DFT results

Within DFT-PBEsol, the band of the bend of OH bonded to Si (mixed with the Si-O stretch of OH bonded to Si; motion of the slab's own bonds; 4 modes per cell) at the reacting site after the step O-SiMe3* + SiCl4 → O-SiCl3* + SiMe3Cl (earlier: SiMe3(NMe2) binds at O-H and loses NMe2 as HNMe2) on α-cristobalite SiO2(101) with 4.9 single silanols per nm² (1.6 nm² cell) (remark: such values missed their lab check in r2SCAN+rVV10; the product may have lower forms) is found to have an intensity-weighted average harmonic wavenumber of 871 cm-1.